{"formula": "cubic RuTi", "sg": "#221", "case": "dissolved Mo, rich limits set by the pure elements or spontaneous vacancies, ignoring other compounds", "xc": "PBEsol on r2SCAN geometries", "remark": "the same calculation in r2SCAN missed its lab check", "equilibrium E_a for Ti-vacancy-assisted diffusion from the ground-state site, Ru-rich [eV]": 5.22, "Ti-rich equilibrium activation enthalpy of diffusion via V_Ti, with its most stable site as the zero of energy [eV]": 9.31}